Computed values

* CaB₂O₃F₂ in P31m, at the lattice parameters of SrB₂O₃F₂: r²SCAN (remark: doubtful) hole effective mass (harmonic mean over directions) 1.741 m_e
* krypton in Im-3m: LDA (remark: doubtful) hole effective mass (harmonic mean over directions) 1.403 m_e
* Cs₃Na₆SbAs₂O₁₂ in I222: GGA-PBEsol (remark: doubtful) hole effective mass (harmonic mean over directions) 2.117 m_e
* Mg2BeCd3Te6 in P3m1, -1.5% biaxial strain in the (0001) plane: mBJ hole effective mass (harmonic mean over directions) 0.429 m_e
* NaCdI3 in R-3, -2% biaxial strain in the (0001) plane: vdW-DF2 hole effective mass (harmonic mean over directions) 1.053 m_e, strain energy 3.125 meV atom⁻¹, mean in-plane normal stress in the tension-positive convention -0.576 GPa
* C₄H₈N₃O₄As in P1, at 1 GPa: LDA (remark: doubtful) hole effective mass (harmonic mean over directions) 4.004 m_e
* C₆Cl₄O₆Ru₂ in C2/m, at 2 GPa: HSE (remark: doubtful) hole effective mass (harmonic mean over directions) 3.846 m_e
* SrSnN2O8 in C2/m: HSE (remark: doubtful) hole effective mass (harmonic mean over directions) 2.061 m_e
* Mg₂CdI₆ in C2/m, at 4 GPa: rev-vdW-DF2 hole effective mass (harmonic mean over directions) 0.778 m_e
* Sc₃Ga₂Al₂N₇ in R3m: GGA-PBEsol hole effective mass (harmonic mean over directions) 0.588 m_e
* C₅H₃I₂N in Fmm2, at 2 GPa: LDA hole effective mass (harmonic mean over directions) 0.732 m_e
* Na2LiSbSe4 in I-4: r²SCAN hole effective mass (harmonic mean over directions) 1.305 m_e, median optical excitation energy 5.243 eV
* Al5As2Sb3 in R3m: GGA-PBEsol hole effective mass (harmonic mean over directions) 0.193 m_e
* CsAuO in Cmcm: r²SCAN (remark: doubtful) hole effective mass (harmonic mean over directions) 1.921 m_e
* CsAcTe₂ in P6₃/mmc: SCAN+rVV10 hole effective mass (harmonic mean over directions) 0.714 m_e
* Hf₂SnSiO₈ in P2/m: optB88-vdW hole effective mass (harmonic mean over directions) 1.911 m_e